crystal & symmetry & system & theory & remark & principal value of A(⁴⁷Ti) with the smallest magnitude [MHz] & principal value of A(⁴⁷Ti) with the second-largest magnitude [MHz] & ⁴⁷Ti hyperfine matrix eigenvalue with the largest absolute value [MHz] & core correction A1c to the isotropic ⁴⁷Ti HFCC [MHz] \\
\hline
rutile TiO2 & P42/mnm, #136 & substitutional Ta impurity at the Ti site, charge 0, spin 1/2, about C2v symmetry, nucleus: Ti with 6 O at 2.00 to 2.03 Å, with the most spin & HSE06 hybrid DFT & hardly checked against measurements for such a metal; the defect's images may have set the spin's place; much of the isotropic part may be the PAW potential's error; the orbital term is left out, and may be large & 10.2 & 21.4 & 54.9 & 47.1 \\
orthorhombic HfO2 & Pca21, #29 & Ti–vacancy defect pair (Ti_Hf–V_O), charge -1, spin 1/2, on the O site with 4 Hf at a mean 2.18 Å, about C1 symmetry, nucleus: Ti with 6 O at 1.99 to 2.56 Å, part of the defect and with the most spin & HSE06 hybrid DFT & transition-metal guests' couplings missed their lab check; much of the isotropic part may be the PAW potential's error; the electron may be partly the host's own; the orbital term is left out, and may be large & 15.7 & 29.2 & 69.9 & 58.9 \\